Calculated properties

Within DFT-r2SCAN, LaNi2Zn5 (Immm) is found to have a room-temperature resistivity of 20.5 μΩ cm. When Pd5B2 (C2/c) is measured, the resistivity is 26 μΩ cm (293 K). Pd5B2 (C2/c, #15) was studied in DFT-r2SCAN, where its room-temperature resistivity equals 19.2 μΩ cm. Within DFT-r2SCAN, SrCa3Si4 (Pmm2, #25) is found to have a room-temperature resistivity of 46.3 μΩ cm. La3Ni4Ge4 (Immm, #71) was studied in DFT-PBEsol, where its room-temperature resistivity equals 84.3 μΩ cm. Within DFT-r2SCAN, Sc3S4 (Cmmm, #65) is found to have a room-temperature resistivity of 23.2 μΩ cm. HfPd6Sn (Fm-3m, #225) was studied in DFT-r2SCAN, where its room-temperature resistivity equals 23.7 μΩ cm. Within DFT-r2SCAN, Ho4H9 (I4/mmm, #139) is found to have a room-temperature resistivity of 37.9 μΩ cm. MgCu4In (F-43m, #216) was studied in DFT-r2SCAN, where its room-temperature resistivity equals 8.9 μΩ cm. As measured, Nb2C (hcp, P63/mmc) has a resistivity of 65 μΩ cm (298 K). α-diniobium carbide (Pnma, #62) was studied in DFT-PBEsol, where its room-temperature resistivity equals 39.9 μΩ cm. Sc3SnN (Pm-3m) was studied in DFT-r2SCAN, where its room-temperature resistivity equals 33.5 μΩ cm. Within DFT-r2SCAN, ScMg2Ni (Cmcm) is found to have a room-temperature resistivity of 25.4 μΩ cm. Within DFT-r2SCAN, Zr3Tc2Zn (P-3m1, #164) is found to have a room-temperature resistivity of 18.1 μΩ cm.